Ga2O3 with an amorphous structure, reaction Ga-O + NH3 → Ga-NH2 + H-O of one molecule with one Ga-O bond, a single typical 1.84 Å bond between the attacked Ga (bound to 4 O) and the leaving O (bound to 3 Ga, angles to the bond 114° and 114°) by PBE0-D3(BJ) on r2SCAN+rVV10 geometries (remark: barely checked against measurements; a learned potential made the glass; other bonds change too; probably about 0.2 eV too low, to judge by coupled cluster on molecules; the search is unsure in glasses with a metal; the attacked bond doesn't fully break; includes a lasting rearrangement of the glass) => transition-state energy (relative to the free gas and the empty glass) 2.60 eV
amorphous InGaO_x (In/Ga = 1/5), Ga atom (neighbours O at 1.86, 1.89, 1.92 and 2.04 Å; H at 1.82 Å; nearest metal Ga at 3.05 Å; 1.82 Å from the defect) at an O vacancy holding one H (charge -1; as H on metal; the missing O was bonded to 3 Ga; nearest metals Ga at 1.9 Å, Ga at 2.1 Å, Ga at 2.2 Å, Ga at 3.2 Å and Ga at 3.3 Å) by HSE06 ΔSCF on r2SCAN geometries (remark: not checked against measurements; a learned potential made the glass; metals trap two of the electrons, and in HSE06 such forms are almost never as stable as charge +1; without the cell's charged background, about 0.2 eV higher per unit of positive charge) => core-level Ga 2p binding-energy shift (relative to its element's mean in the defect-free film) -0.37 eV
formation of RuF4 and CH3F from RuF5 and CH3 via gas-phase abstraction by ωB97X-D3(BJ) => activation entropy at 298 K and 1 bar (from separated reactants, quintet path) -136.4 J/(mol K), zero-point contribution to the activation enthalpy (from separated reactants, quintet path) 14.0 kJ/mol
HfO2 (space group Pca21), F on O's site next to Zr on Hf's site, in its lowest form at each charge by HSE06 (remark: not checked against measurements) => relaxation volume (charge 0) 3.5 Å³
gas-phase protolysis Sc(Me-amd)Cp2 + CH3OH → Sc(Me-amd)(CH3O)Cp + CpH, Me-amd: N,N'-dimethylacetamidinate by transition-state theory with Eckart tunneling on PW6B95-D3(BJ)//ωB97X-D3(BJ) (remark: the same calculation in ωB97M-V missed its lab check on rates) => log10 of the rate constant in cm³ molecule⁻¹ s⁻¹ (100 °C, high-pressure limit) -22.4, log10 of the rate constant in cm³ molecule⁻¹ s⁻¹ (200 °C, high-pressure limit) -20.9, log10 of the rate constant in cm³ molecule⁻¹ s⁻¹ (300 °C, high-pressure limit) -19.9, log10 of the rate constant in cm³ molecule⁻¹ s⁻¹ (400 °C, high-pressure limit) -19.2
diamond cubic Si (space group Fd-3m), S on Si's site, charge +1, spin 1/2, about Td symmetry, nucleus: S with 4 Si at 2.44 Å, part of the defect, 2.44 Å from the atom with the most spin by HSE06 => quadrupole coupling eQVzz/h of ³³S 0.00 MHz, net spin on the atom (in its Voronoi cell) 0.042 electrons, net s spin on the atom (in its PAW sphere) 0.058 electrons, net p spin on the atom (in its PAW sphere) -0.020 electrons, net d spin on the atom (in its PAW sphere) 0.001 electrons
magnesium impurity diffusion along the Σ7 [-111](321) STGB of FCC aluminum by PBEsol (remark: the same calculation in r2SCAN missed its lab check; may depend on the cell's width) => activation energy in the easiest direction minus the bulk's -0.16 eV, activation energy in the easiest direction minus the bulk's, plus the segregation energy -0.48 eV
bare AlN(10-10), N atom (in C5H16NSi2; bonded to H and 2 Si, and to Al of the surface) of reacted SiMe3(NHSiMe3) (split into C5H16NSi2 (on Al and N) and CH3 (on Al)), coverage 0.59 per nm² by r2SCAN on r2SCAN+rVV10 geometries (remark: other products may be lower) => Bader charge of N (ground state) -1.99 e, Bader charge of N (with the core hole, counting its charge) -1.59 e, adsorbate's gain of Bader electrons with the core hole (which overstates the charge transfer) 0.18
loss of one O atom from adsorbed N2O to the Mo(110) surface, leaving N2* and O*, at a N(CH3)2 precoverage of 4.5 per nm², 1.12 nm² surface supercell by RPBE//rev-vdW-DF2 (remark: the barrier may be far too high, as the path may not begin at the reactant's lowest pose; the barrier may be far too high, as the top wasn't joined to the reactant; any barrier to entering the layer is left out; no saddle, as the path falls straight to the products) => energy of the proposed path's top relative to the gas-phase reactant -0.47 eV
InP (space group F-43m), P vacancy at the In-type core of a perfect 60-degree dislocation, Burgers vector 1/2⟨110⟩, line along ⟨110⟩, glide plane (111), core structure: glide set, with a 5/7 ring and a single period, one defect per 16.7 Å of line by r2SCAN (remark: not checked against measurements; includes the potential of a charged line, which depends on the cell) => transition level above the bulk valence band (+1/-1, at the core) 0.43 eV
rutile SnO2 (space group P42/mnm), interstitial O, net spin 1 μB at charge +1 and 0 μB at charge 0 by DD-r2SCAN => mass-weighted displacement ΔQ between the charge states (+1/0) 4.17 amu^½ Å, largest displacement of an atom between the charge states (+1/0) 0.28 Å
clean (111) surface of iridium, band of the antisymmetric C-H stretch of CH2 bonded to C and Zn (mixed with the antisymmetric C-H stretch of CH3 bonded to C; one mode per cell) at the reacting site before the step ZnEt* → Zn* + Et* (earlier: ZnEt2 dissociates at its bond to Et), 1.0 nm² supercell by r2SCAN+rVV10 (remark: such values missed their lab check in r2SCAN+rVV10; noisy force constants) => harmonic wavenumber 3078 cm-1, anharmonic wavenumber (Morse estimate) 2946 cm-1, harmonic wavenumber with D in place of H 2279 cm-1